r2SCAN+rVV10 gives Pm-3m ErMg(100) on Pnma GeS(100), fit 2 (remark: this method failed a lab check: work of separation) a work of separation of 2.63 J/m².